Computed values

Task: estimate the r²SCAN result for YHfCu2Ga2 (P-6m2).
Answer: CIELAB lightness L* 73, CIELAB a* (+ red, − green) 2, colour coordinate b* 6 and chroma in the CIE L*a*b* colour space 6

Q: What does r²SCAN give for NbTi3C4 (Cmmm, #65)?
A: The CIELAB lightness L* is 73, the CIELAB a* (+ red, − green) is 0.00, the colour coordinate b* is -2 and the chroma in the CIE L*a*b* colour space is 2.

Task: estimate the r²SCAN result for Au6Pd2Sc (C2/m, #12).
Answer: CIELAB lightness L* 78, CIELAB a* (+ red, − green) 3, colour coordinate b* -1 and chroma in the CIE L*a*b* colour space 3

Q: What does r²SCAN give for Hg3Sr (P6_3/mmc, #194)?
A: The CIELAB lightness L* is 77, the CIELAB a* (+ red, − green) is 5, the colour coordinate b* is -7 and the chroma in the CIE L*a*b* colour space is 9.

Task: estimate the r²SCAN result for PtPdRhW (P4mm, #99).
Answer: CIELAB lightness L* 84, CIELAB a* (+ red, − green) -2, colour coordinate b* 0.00 and chroma in the CIE L*a*b* colour space 2

Task: estimate the r²SCAN result for Zr9Mo4O3 (P63/mmc).
Answer: CIELAB lightness L* 80, CIELAB a* (+ red, − green) 0.00, colour coordinate b* 1 and chroma in the CIE L*a*b* colour space 1

Q: What does r²SCAN give for La2Ru2Si2B (C2/m)?
A: The CIELAB lightness L* is 73, the CIELAB a* (+ red, − green) is -3, the colour coordinate b* is 2 and the chroma in the CIE L*a*b* colour space is 3.

Q: What does r²SCAN give for B2 TaRu (Pm-3m)?
A: The CIELAB lightness L* is 73, the CIELAB a* (+ red, − green) is -1, the colour coordinate b* is -8 and the chroma in the CIE L*a*b* colour space is 8.

Task: estimate the r²SCAN+rVV10 result for Sn3SrSb4 (Pnma, #62).
Answer: CIELAB lightness L* 78, CIELAB a* (+ red, − green) -1, colour coordinate b* -3 and chroma in the CIE L*a*b* colour space 3

Q: What does r²SCAN give for Ga3ZnPt4La2 (P-4m2, #115)?
A: The CIELAB lightness L* is 76, the CIELAB a* (+ red, − green) is 5, the colour coordinate b* is 10 and the chroma in the CIE L*a*b* colour space is 11.

Q: What does r²SCAN+U give for NiCu3O6 (Cmmm, #65)?
A: The CIELAB lightness L* is 72, the CIELAB a* (+ red, − green) is 3, the colour coordinate b* is -2 and the chroma in the CIE L*a*b* colour space is 3.

Task: estimate the r²SCAN result for rhombohedral Cr2Se3 (R-3).
Answer: CIELAB lightness L* 67, CIELAB a* (+ red, − green) -3, colour coordinate b* -1 and chroma in the CIE L*a*b* colour space 3

Q: What does r²SCAN+rVV10 give for BiSn2In (P4/mmm, #123)?
A: The CIELAB lightness L* is 91, the CIELAB a* (+ red, − green) is -1, the colour coordinate b* is 0.00 and the chroma in the CIE L*a*b* colour space is 1.

Task: estimate the r²SCAN result for YPd2Ga (P63/mmc).
Answer: CIELAB lightness L* 75, CIELAB a* (+ red, − green) 14, colour coordinate b* 15 and chroma in the CIE L*a*b* colour space 21

Task: estimate the r²SCAN result for HfPd2Bi (P4/mmm).
Answer: CIELAB lightness L* 77, CIELAB a* (+ red, − green) 3, colour coordinate b* 4 and chroma in the CIE L*a*b* colour space 5

Q: What does r²SCAN give for ZnCu4Y2Ge3 (P-4m2, #115)?
A: The CIELAB lightness L* is 73, the CIELAB a* (+ red, − green) is 0.00, the colour coordinate b* is 0.00 and the chroma in the CIE L*a*b* colour space is 0.00.

Task: estimate the r²SCAN result for CsCl-type InYb.
Answer: CIELAB lightness L* 80, CIELAB a* (+ red, − green) -2, colour coordinate b* -8 and chroma in the CIE L*a*b* colour space 8

Task: estimate the r²SCAN result for CeCoGa (C2/m).
Answer: CIELAB lightness L* 76, CIELAB a* (+ red, − green) -1, colour coordinate b* 3 and chroma in the CIE L*a*b* colour space 3

Task: estimate the r²SCAN result for MgSr2 (P4/mmm, #123).
Answer: CIELAB lightness L* 77, CIELAB a* (+ red, − green) 11, colour coordinate b* -6 and chroma in the CIE L*a*b* colour space 13

Q: What does r²SCAN give for AlIn2Y3 (Cmmm, #65)?
A: The CIELAB lightness L* is 82, the CIELAB a* (+ red, − green) is 1, the colour coordinate b* is -2 and the chroma in the CIE L*a*b* colour space is 2.

Task: estimate the r²SCAN result for Au6SrGe2 (P4/mmm, #123).
Answer: CIELAB lightness L* 82, CIELAB a* (+ red, − green) -3, colour coordinate b* 1 and chroma in the CIE L*a*b* colour space 3

Q: What does r²SCAN give for Pd2CaBa2 (Immm, #71)?
A: The CIELAB lightness L* is 73, the CIELAB a* (+ red, − green) is 1, the colour coordinate b* is 4 and the chroma in the CIE L*a*b* colour space is 5.

Task: estimate the r²SCAN result for ordered YGe0.75Si0.25 (Pmm2, #25).
Answer: CIELAB lightness L* 70, CIELAB a* (+ red, − green) 1, colour coordinate b* -5 and chroma in the CIE L*a*b* colour space 5

Task: estimate the r²SCAN result for Sm2RuGe2 (C2/m).
Answer: CIELAB lightness L* 72, CIELAB a* (+ red, − green) 1, colour coordinate b* 0.00 and chroma in the CIE L*a*b* colour space 1

Task: estimate the r²SCAN result for Ti4AsN2 (Cmcm, #63).
Answer: CIELAB lightness L* 80, CIELAB a* (+ red, − green) -1, colour coordinate b* 6 and chroma in the CIE L*a*b* colour space 6

Task: estimate the r²SCAN result for Y3GaSi3 (Imm2).
Answer: CIELAB lightness L* 77, CIELAB a* (+ red, − green) -4, colour coordinate b* 6 and chroma in the CIE L*a*b* colour space 7

Task: estimate the r²SCAN result for MgThGd2 (P4/mmm, #123).
Answer: CIELAB lightness L* 83, CIELAB a* (+ red, − green) 0.00, colour coordinate b* 0.00 and chroma in the CIE L*a*b* colour space 1

Q: What does r²SCAN give for Ga9Co2La (P6/mmm, #191)?
A: The CIELAB lightness L* is 83, the CIELAB a* (+ red, − green) is -2, the colour coordinate b* is 5 and the chroma in the CIE L*a*b* colour space is 5.

Q: What does r²SCAN give for AuPtSr3 (Cmmm, #65)?
A: The CIELAB lightness L* is 78, the CIELAB a* (+ red, − green) is -6, the colour coordinate b* is 29 and the chroma in the CIE L*a*b* colour space is 30.

Task: estimate the r²SCAN result for Co5Si3 (P6_3/mcm, #193).
Answer: CIELAB lightness L* 74, CIELAB a* (+ red, − green) 1, colour coordinate b* 5 and chroma in the CIE L*a*b* colour space 5

Q: What does r²SCAN give for CaMg6Zn6 (P6/mmm)?
A: The CIELAB lightness L* is 91, the CIELAB a* (+ red, − green) is -1, the colour coordinate b* is -1 and the chroma in the CIE L*a*b* colour space is 1.

Q: What does r²SCAN give for Ni4La3As4 (Immm, #71)?
A: The CIELAB lightness L* is 72, the CIELAB a* (+ red, − green) is 0.00, the colour coordinate b* is 5 and the chroma in the CIE L*a*b* colour space is 5.